With LDA, we obtain for the (100) surface of GeSc2SeTe3 (Imm2) (5.8 Å film) a calculated min. direct gap of 1.257 eV. Calculations on scheelite strontium tungstate (001) (5.9 Å thick film) with HSE06@PBE yield a calculated min. direct gap of 6.343 eV. With PBE, we obtain for In2S2Se (100) (C2) (19.8 Å thick film) a calculated min. direct gap of 0.429 eV. Calculations on a sheet of WMoTe4 (Pmma) (3 layers) with r2SCAN yield a calculated min. direct gap of 1.039 eV.